First-principles data

La4Ni3PtO10 [P-1, No. 2]; HSEsol; magnetic moment per atom 0.2 Bohr magnetons per atom
VPtSe2Te2 [P3m1, No. 156]; rev-vdW-DF2; magnetic moment per atom 0.2 Bohr magnetons per atom
Fe2Co2Pd3 [R3m], +1.6% biaxial strain in the (0001) plane; DFT-r2SCAN; magnetic moment per atom 1.5 Bohr magnetons per atom
Hf3VNi4 [P4/mmm]; N12; magnetic moment per atom 0.2 Bohr magnetons per atom
Sc4TiCd5 [P4/mmm, No. 123], (110) biaxial strain, ε = -0.5%; DFT-HSE06; magnetic moment per atom 0.1 Bohr magnetons per atom
HfVO4 [C2/m, No. 12], (001) biaxial strain, ε = +1.6%; DFT-PBEsol; magnetic moment per atom 0.2 Bohr magnetons per atom
HgPbMn2Te4 [C2/m, No. 12]; DFT-PBEsol; magnetic moment per atom 1.0 Bohr magnetons per atom
Cr4MoN3 [P6_3/mmc, No. 194]; DFT-PBEsol (remark: not the ground state; doubtful); magnetic moment per atom 0.4 Bohr magnetons per atom
PtCo3Ni [R3m, No. 160], -1.5% [010] uniaxial strain; DFT-PBEsol; magnetic moment per atom 1.2 Bohr magnetons per atom
VIrCoGa [F-43m, No. 216]; DFT-PBEsol; magnetic moment per atom 0.5 Bohr magnetons per atom
CoInNi4 [Pm]; DFT-r2SCAN; magnetic moment per atom 0.6 Bohr magnetons per atom
Fe2Ru9Pd [P4/mmm, No. 123]; rMS-RPBEl; magnetic moment per atom 0.2 Bohr magnetons per atom
Hf3Cr2C2N3 [R3m, No. 160]; DFT-HSE06; magnetic moment per atom 0.5 Bohr magnetons per atom
CoPd4Ni2Cu [P4mm], +2% biaxial strain in the (001) plane, other dimensions held; DFT-r2SCAN (remark: doubtful: the k-mesh, or the interpolation on it, may be too coarse); magnetic moment per atom 0.6 Bohr magnetons per atom
MnCo3Al2 [P-3m1, No. 164]; DFT (LDA); magnetic moment per atom 0.7 Bohr magnetons per atom
C36H22Br3N10 [P-1, No. 2]; HSE06+D3(BJ); magnetic moment per atom 0.0 Bohr magnetons per atom
L10 PtMn, (100) biaxial strain, ε = +1%; MS-PBEl; magnetic moment per atom 0.0 Bohr magnetons per atom
BaMnWO6 [P312, No. 149]; DFT-r2SCAN; magnetic moment per atom 0.3 Bohr magnetons per atom
LuMnAl [Imma, No. 74]; BEEF-vdW; magnetic moment per atom 0.0 Bohr magnetons per atom
Fe6PtNi2 [P-3m1]; AM05; magnetic moment per atom 1.9 Bohr magnetons per atom
Ni2Si [P6_3/mmc, No. 194], with the lattice vectors of Pd2Si; DFT-PBEsol; magnetic moment per atom 0.0 Bohr magnetons per atom
ZrNbTi2V2Ru2 [P-4m2, No. 115]; DFT-HSE06; magnetic moment per atom 0.0 Bohr magnetons per atom
VSe [Cmcm, No. 63]; DFT-r2SCAN; magnetic moment per atom 0.0 Bohr magnetons per atom
Cs2RbMnO4 [Imm2], spins parallel; DFT-PBEsol; magnetic moment per atom 0.2 Bohr magnetons per atom
CaFeIrGe2 [I-4m2, No. 119], +1.5% equibiaxial strain in (100), other strain components zero; HISS; magnetic moment per atom 0.7 Bohr magnetons per atom
Mn2AlB2 MAB phase [Cmmm, No. 65], +2% uniaxial deformation along [001], cell otherwise fixed; DFT-PBEsol; magnetic moment per atom 0.2 Bohr magnetons per atom
CrMn2Fe [Fm-3m]; LDA (VWN) (remark: doubtful); magnetic moment per atom 1.1 Bohr magnetons per atom
Fe11Si5 [Pm-3m, No. 221]; DFT (LDA); magnetic moment per atom 0.7 Bohr magnetons per atom
RuYF6 [R-3m, No. 166], with the lattice vectors of RuAuF6; DFT-HSE06; magnetic moment per atom 0.1 Bohr magnetons per atom
LaFeO3 [R-3c, No. 167], magnetic ordering: 90° spiral; PBEsol+U; magnetic moment per atom 0.0 Bohr magnetons per atom; vs observed: LaFeO3 (orthorhombic perovskite, Pnma): saturation moment per atom 0.0088 μB (single crystal, in a saturating field, weak ferromagnetic moment of canted antiferromagnet, bulk)
RhFe [I41/amd]; DFT-PBEsol; magnetic moment per atom 1.3 Bohr magnetons per atom; vs observed: RhFe (CsCl-type, Pm-3m): saturation moment per atom 1.85 μB (polycrystal, 52.0 at.% Rh; high-temperature ferromagnetic phase, extrapolated to 0 K, magnetization)
FePt2Pd [Pmmm], on the lattice of FePt2Ni; DFT-PBEsol; magnetic moment per atom 0.9 Bohr magnetons per atom